Crystal  Space group  Functional  Remark  Highest-frequency Γ mode without LO–TO splitting [cm⁻¹]
BaFe4O7  P63/m  r²SCAN+U  without LO-TO splitting  807
CsK2Yb(PO4)2  P-3m1  r²SCAN  without LO-TO splitting  1150
Ba2CaWN4  Fddd  r²SCAN  without LO-TO splitting  910
SrZnB2O5  C2  r²SCAN  without LO-TO splitting  1364
Ba3SrCa2Te6  C2/m  r²SCAN+rVV10  without LO-TO splitting  175
wurtsalt ZnZrN2  -  r²SCAN  without LO-TO splitting  688
LaBiO2Se  P21/m  r²SCAN  without LO-TO splitting  432
Ba2CaIn2As4  C2/m  r²SCAN+rVV10  without LO-TO splitting  229
ruarsite (RuAsS)  -  r²SCAN  without LO-TO splitting  447
NiBr2 (nickelous bromide)  R-3m  r²SCAN+U+rVV10  without LO-TO splitting  227
CaFeOSe  Cmc21  r²SCAN  without LO-TO splitting  568
KLiMnO2  C2/m  r²SCAN+U  without LO-TO splitting  579